First-principles data

4H-SiC [P63mc], vanadium (V, which isn't a vacancy) on Si's site next to interstitial H, 4H polytype, charge +2, C3v symmetry; RPBE at r2SCAN's lattice (remark: further local modes may be missing); bond length H-C (at the defect): 1.094 Å
reduced-density amorphous InGaZnO4 (ρ = 5.24 g cm⁻³), O atom (bonded to 2 Ga and 1 Zn; 2.65 Å from the defect) at interstitial H (charge +1; as a hydroxyl; nearest metals Ga at 2.4 Å, Zn at 2.5 Å, Ga at 2.7 Å, Ga at 3.4 Å and Zn at 3.5 Å); DFT (r2SCAN) (remark: such values missed their lab check; a learned potential made the glass); quadrupole coupling C_Q of ¹⁷O: 5.86 MHz; field-gradient asymmetry η: 0.34
bare Ru(0001), surface Ru atom (bonded to H and 9 Ru; level with the adsorbate-free surface's top heavy atom) beside reacted Ta(NMe2)5 (split into C8H24N4Ta (on Ru) and C2H6N (on Ru)), coverage 0.99 per nm²; PBEsol ΔSCF on r2SCAN+rVV10 geometries (remark: its lab check passed, but had no case like this; other products may be lower); core-level Ru 3d5/2 binding energy (from the Fermi level, calibrated to one measured line): 279.72 eV; core-level Ru 3d5/2 binding-energy shift (relative to the substrate's own line): -0.27 eV
reaction Mo((CH3)3CN)2(N(CH3)2)2* → Mo(CH3C(CH2)(CH3)N)((CH3)3CN)(N(CH3)2)2* + H* on Mo(110) precovered with 4.6 H per nm², surface cell area 1.75 nm²; harmonic transition-state theory on r2SCAN+rVV10//rev-vdW-DF2 (remark: the same calculation in rev-vdW-DF2 missed its lab check on clean surfaces' barriers; may be too fast, as any rise to the separated fragments isn't counted); log10 of the forward rate constant in s⁻¹ (200 °C): 5.5; log10 of the forward rate constant in s⁻¹ (300 °C): 6.7; log10 of the forward rate constant in s⁻¹ (400 °C): 7.6; log10 of the reaction probability per collision from the gas (300 °C, if the layer doesn't block it): 0.0
a-La2Si2O7, reaction La-O + H2O → La-OH + H-O of one molecule with one La-O bond, one typical site with d(La–O) = 2.51 Å, CN(attacked La) = 7 O, CN(leaving O) = 1 Si + 2 La, angles at O = 97° and 136° to this bond; rev-vdW-DF2 on r2SCAN+rVV10 geometries (remark: the same calculation in r2SCAN+rVV10 missed its lab check on reaction energies; a learned potential made the glass; other bonds change too; the search is unsure in glasses with a metal); reaction energy (from the free gas and the empty glass, negative if favourable): 0.30 eV
planar-constrained hexagonal h-AlN with 16.7% of the cations replaced by Mg and 8.33% by Ta, pinned to the wurtzite polymorph's (0001) surface mesh, biaxial in-plane strain of +2%, cation disorder from a single Al36Mg8Ta4N48 SQS; DFT-PBEsol (remark: the same calculation in HSE06 missed its lab check); computed band gap (counting any defect levels): 0.59 eV
α-alumina [R-3c, #167], Ru-on-Al substitution (RuAl), lowest formation energy configuration for each q; DD-r2SCAN (remark: not checked against measurements); transition level above valence band (+1/0): 3.67 eV; pressure coefficient of the transition level's height above the valence band (+1/0): 3 meV/GPa; pressure coefficient of the transition level's depth below the conduction band (+1/0): 47 meV/GPa
substitutional B at the Si site 4.2 Å below the Ru/Si-terminated CsCl-type RuSi(110) surface; BEEF-vdW on rescaled rev-vdW-DF2 geometries (remark: the same calculation in rev-vdW-DF2 missed its lab check on pure metals); substitution energy (B taken from gaseous BH3 minus 3/2 H2, Si returned to solid Si): 0.81 eV
amorphous In-Ga-Zn-O (In:Ga:Zn = 4:1:1), H atom (neighbours In at 1.95 Å (which has 5 O), In at 1.96 Å (5 O); nearest O at 2.60 and 2.77 Å) at an O vacancy holding one H (charge +1; as H on metal; the missing O was bonded to 3 In and 1 Ga; nearest metals In at 2.2 Å, In at 2.3 Å, Zn at 2.8 Å, In at 2.8 Å and Ga at 3.3 Å); LAK on r2SCAN geometries (remark: such values missed their lab check, which had only other elements; a learned potential made the glass); quadrupole coupling C_Q of ²H: 0.034 MHz; field-gradient asymmetry η: 0.78
CCHCHC adsorbed on Ir(211); rev-vdW-DF2; shortest bond from adsorbate C to surface Ir: 2.00 Å; longest C-C bond length within the adsorbate: 1.49 Å; C-H bond length within the adsorbate: 1.09 Å
CHCHNH* dissociation to CHCHN* + H* on the NiAl(110) surface exposing both Al and Ni; harmonic transition-state theory on optB88-vdW//rev-vdW-DF2 (remark: the same calculation in rev-vdW-DF2 missed its lab check on barriers); log10 of the forward rate constant in s⁻¹ (200 °C): -0.2; log10 of the forward rate constant in s⁻¹ (300 °C): 2.1; log10 of the forward rate constant in s⁻¹ (400 °C): 3.7; log10 of the backward rate constant in s⁻¹ (300 °C, per site at unit coverages): 3.6
hydrogen replacing one aluminum atom in the outermost layer of the (111) surface of Al3Sc terminated by aluminum and scandium, H sits at the side of the vacancy, whose formation is included; rev-vdW-DF2 (remark: metastable, as the impurity lies lower away from the site); height of H above the clean surface's top atoms: 0.96 Å; displacement of H from the lattice site: 2.37 Å; distance from H to the nearest Al: 1.70 Å; distance from H to the nearest Sc: 2.03 Å; Bader charge of H: -0.75 e; largest displacement of a host atom: 0.19 Å
amorphous Ga-Zn mixed oxide with a molar Ga-to-Zn ratio of 1:2, Zn atom (neighbours O at 1.93, 1.95 and 2.00 Å; H at 1.69 Å; nearest metal Zn at 3.02 Å; 1.69 Å from the defect) at interstitial H (charge 0; as H on metal; nearest metals Zn at 1.6 Å, Zn at 1.7 Å, Ga at 2.6 Å, Zn at 2.7 Å and Zn at 2.9 Å); LAK on r2SCAN geometries (remark: a learned potential made the glass; the structure isn't a minimum in HSE06; the isotropic part lacks core polarization; this form is never the stable one in HSE06); isotropic ⁶⁷Zn hyperfine coupling: -16.5 MHz; principal ⁶⁷Zn hyperfine value (smallest in size): -6.5 MHz; principal ⁶⁷Zn hyperfine value (middle in size): -17.8 MHz; principal ⁶⁷Zn hyperfine value (largest in size): -25.1 MHz
α-cristobalite SiO2(101) with 4.9 Q³ silanols/nm², Mo atom (in CH3Cl3MoO; bonded to O and 3 Cl, and to 2 O of the surface) of the adsorbed product of the step O-MoCl4* + MeOH → O-MoCl3(OMe)* + HCl (earlier: MoCl5 binds at O-H and loses Cl as HCl), surface coverage 0.61 nm⁻²; HSE06 ΔSCF on r2SCAN+rVV10 geometries (remark: its lab check passed, but had no case like this; its calibration, in a metal, may not carry over; the product may have lower forms; about the mean of a spin-split line; functionals disagree widely; less sure for a transition metal in a compound); core-level Mo 3d5/2 binding energy (from the vacuum level of the adsorbate-free surface, calibrated to one measured line): 238.97 eV
reaction Ta(N(CH3)2)2N* → Ta(N(CH3)2)2* + N* on N-terminated ε-TaN(10-11); optB88-vdW//rev-vdW-DF2 (remark: the same calculation in rev-vdW-DF2 missed its lab check; the saddle has no imaginary mode on a rigid slab); activation barrier from the adsorbed reactant: 1.65 eV
Si0.5Ge0.5(100)-(2×1), with one H on each dimer atom, then modified (added HCl: 2.4 per nm²), recoil ejection of GeH2 from the surface, kick along the outward normal to the group GeH2 as a whole, which has 2 Ge-Ge bonds to the surface and whose Ge lies 3.11 Å below the highest atom, 1.22 nm² cell at 0 K, one trajectory after a recoil of 5.174 eV; r2SCAN molecular dynamics; kinetic energy of the GeH2 along the normal (at 248.9 fs): 0.33 eV; kinetic energy of the GeH2 along the normal (at 304.2 fs): 0.33 eV; kinetic energy of the GeH2 along the normal (at 359.31 fs): 0.31 eV
[HfF2(OH)4]2− in water, octahedral coordination, spin singlet; B3LYP-D4/C-PCM with no outer waters; O-H bond length of the most positive H: 0.966 Å; zero-point energy: 131.6 kJ/mol; coordination number of Hf: 6
BF2-OSi(OH)3 + HF2⁻ reaction in water (B–O cleavage, borosilicate glass cluster model), 3 extra explicit H2O, [etchant] = 1 M, associative pathway; LC-ωPBE-D3(BJ)/SMD//B3LYP-D4 (remark: this method missed its lab check; the change with temperature is unreliable; rough, as its top isn't a saddle; a lower path may exist); log10 of the Eyring rate per bond in s⁻¹ (80 °C, 1 mol/L of etchant): -3.8
amorphous In-Ga-Zn-O (In:Ga:Zn = 2:1:2), Ga atom (bonded to 4 O; to 5 O without the defect; 2.14 Å from the defect) at an O vacancy holding one H (charge +1; as H on metal; the missing O was bonded to 1 In and 2 Ga; nearest metals Ga at 2.1 Å, Ga at 2.4 Å, In at 2.7 Å, Zn at 3.2 Å and Zn at 3.2 Å); LAK on r2SCAN geometries (remark: such values missed their lab check; a learned potential made the glass); quadrupole coupling C_Q of ⁷¹Ga: 14.8 MHz
amorphous HfO2 bearing 6.7 OH groups per square nanometer, surface O atom (bonded to 2 H and Hf; donating an H bond to Cl, donating an H bond to O; 0.1 Å below the adsorbate-free surface's top heavy atom) beside reacted Si2Cl6 (split into Cl5Si2 (on O) and Cl (with no bond to the surface)), surface coverage 0.84 nm⁻²; r2SCAN on r2SCAN+rVV10 geometries (remark: one small patch, and a learned potential made the glass; other products may be lower); Bader charge of O (ground state): -1.34 e; Bader charge of O (with the core hole, counting its charge): -0.85 e
rutile titanium dioxide, Ti vacancy defect (VTi), charge -3, spin 1/2, about C1 symmetry, nucleus: O with 3 Ti at 1.89 to 2.06 Å, 2.83 Å from the atom with the most spin; hybrid DFT (HSE06) (remark: this charge is never the stable one); net p spin on the atom (in its PAW sphere): 0.019 electrons
diamond(111), with one H on each top C atom, recoil ejection of CH from the surface, outward momentum normal to the surface imparted to the entire CH moiety, attached via 3 C–C bonds with its C lying 1.10 Å beneath the topmost atom, 0.88 nm² simulation cell, 0 K; HSE06 on r2SCAN geometries (remark: the same calculation in r2SCAN missed its lab check on differences between elements' cohesive energies); frozen-atom removal energy (to take neutral CH far away with every atom frozen): 12.31 eV
the gas-phase reaction Ca(OtBu)2 → Ca(OH)(OtBu) + Me2C=CH2; r2SCAN-D4//PBE0-D3(BJ) (remark: not checked against measurements); reaction enthalpy at 298 K: 66.1 kJ/mol
amorphous In-Ga-Zn-O (In:Ga:Zn = 1:3:6), O atom (of a hydroxyl; neighbours Zn at 2.02 Å (which has 4 O), In at 2.20 Å (6 O), In at 2.26 Å (6 O); H at 1.002 Å; 1.0 Å from the defect) at interstitial H (charge -1; as a hydroxyl; nearest metals Zn at 2.4 Å, Zn at 2.7 Å, In at 2.7 Å, In at 2.7 Å and In at 2.8 Å); r2SCAN ΔSCF (remark: a learned potential made the glass; metals trap two of the electrons, and in HSE06 such forms are almost never as stable as charge +1; includes a lasting rearrangement of the glass; without the cell's charged background, about 0.2 eV higher per unit of positive charge); core-level O 1s binding-energy shift (relative to its element's mean in the defect-free film): 0.62 eV